First-principles data

With HSE06 on r2SCAN+rVV10 geometries, we obtain for (Sc, Mo) co-doped anatase TiO2 (2 Sc_Ti + 1 Mo_Ti in 16 f.u.) (stress-free, lowest-energy arrangement identified) (remark: the same calculation in r2SCAN+rVV10 missed its lab check; the rutile cell can't hold a distortion that may lower it; these methods wrongly put other TiO2 phases below rutile) an energy relative to the rutile phase of -86.5 meV per formula unit.